Computed values

| Crystal | Case | Theory | Remark | C_Q (e²qQ/h) of ¹¹⁵In [MHz] | Asymmetry ηQ of the quadrupole coupling tensor |
|---|---|---|---|---|---|
| a-InGaZnO₄ at a low density of 4.75 g/cm³ | In atom (with a share of the trapped electrons; neighbours O at 2.12, 2.17, 2.20 and 2.57 Å; nearest metal Ga at 2.95 Å; 1.68 Å from the defect) at an O vacancy (charge 0; the missing O was bonded to 1 In, 1 Ga and 1 Zn; nearest metals In at 1.7 Å, Ga at 1.7 Å, Zn at 2.4 Å, Ga at 3.0 Å and Zn at 3.7 Å) | DFT (r2SCAN) | such values missed their lab check, which had only other elements; a learned potential made the glass | -248 | 0.35 |